rhombohedral NaN3, R3m symmetry prior to optimization
functional: WC
energy relative to the R-3m phase: 0.00 meV/atom

TlInS2 [I4/mcm]
functional: r2SCAN
remark: doubtful: it includes the strain energy of another functional's geometry
energy relative to the R-3m phase: 18.48 meV/atom